First-principles data

sodium gold indium arsenide Na2AuInAs2 (P2_1/m, No. 11), start: HSE06 by G0W0@HSE06 with spin-orbit coupling => margin of the class by G0W0 0.32 eV
manganese sulfide Mn5S8 (C2/m, No. 12) by r²SCAN+rVV10 => volume 18.1 Å³/atom